First-principles data

Within PBEsol, ZnBe4SSe4 in I-4m2, #119 (remark: without LO-TO splitting) is found to have a highest zone-center phonon of 595 cm⁻¹.
Within PET-OMAD-S+D3(BJ) (machine-learned potential), MgCu2In2S5 in Cm, #8 (+4.5% biaxial strain in the (010) plane) (remark: without LO-TO splitting) is found to have a highest zone-center phonon of 360 cm⁻¹.
Within PBEsol, CaZrSn2O7 in C2, #5 (remark: without LO-TO splitting) is found to have a highest zone-center phonon of 810 cm⁻¹.
Within r2SCAN, BeHg4Te5 in I-4, #82 (remark: without LO-TO splitting) is found to have a highest zone-center phonon of 403 cm⁻¹.
TaNb7 in P4/mmm, #123 was studied in r2SCAN (remark: without LO-TO splitting), where its highest zone-center phonon equals 214 cm⁻¹.
Within HSE06, Ti2Co3Al in R-3m (on the lattice of Sc2Co3Al) (remark: doubtful: it relaxed to a cell whose proportions differ from the given one's by over 8%; without LO-TO splitting) is found to have a highest zone-center phonon of 463 cm⁻¹.
Sc2AlN3 in Immm was studied in r2SCAN (remark: without LO-TO splitting), where its highest zone-center phonon equals 639 cm⁻¹.
Within PBEsol+D3(BJ), MgCdSTe in P3m1 (+1% uniaxial strain along [0001], other dimensions held) (remark: without LO-TO splitting) is found to have a highest zone-center phonon of 356 cm⁻¹.
Sr2IBr3 in P-4m2, #115 was studied in PBEsol (remark: without LO-TO splitting), where its highest zone-center phonon equals 132 cm⁻¹.
Within PBE0, KNaAg2C4N4 in P2/m (remark: without LO-TO splitting) is found to have a highest zone-center phonon of 2263 cm⁻¹.
Within MACE-MPA-0 (machine-learned potential), ZnCo3Ge2 in P6/mmm, #191 (remark: without LO-TO splitting) is found to have a highest zone-center phonon of 300 cm⁻¹.
Within SevenNet-0 (machine-learned potential), Sc4SbS4 in I4/m, #87 (remark: without LO-TO splitting) is found to have a highest zone-center phonon of 247 cm⁻¹.
Within HSE06+D3(BJ), C4F12P2 in P-1, #2 (at 1 GPa) (remark: without LO-TO splitting) is found to have a highest zone-center phonon of 1238 cm⁻¹.
PtGe2 in Pnnm, #58 was studied in PBEsol (remark: without LO-TO splitting), where its highest zone-center phonon equals 254 cm⁻¹.
LaPtIrP2 in I-4m2 was studied in HSE06 (remark: without LO-TO splitting), where its highest zone-center phonon equals 354 cm⁻¹.
Within PBEsol, Ba2MnZn2As2O2 in I4/mmm, #139 (+1% biaxial strain in the (001) plane) (remark: without LO-TO splitting) is found to have a highest zone-center phonon of 362 cm⁻¹.